According to r2SCAN+rVV10, the reaction Zn-O + HBr → Zn-Br + H-O of one molecule with one Zn-O bond in amorphous phase of InGaZnO$_{4}$ (at one 2.05 Å bond picked for a low transition state, with the attacked Zn bonded to 4 O, and the leaving O to 2 Ga and 2 Zn at angles of 99°, 113° and 126° to the bond) (remark: a learned potential made the glass; the molecule falls apart with no barrier) has a computed band gap E$_{g}$ of the simulation cell (Γ point, product) of 1.32 eV.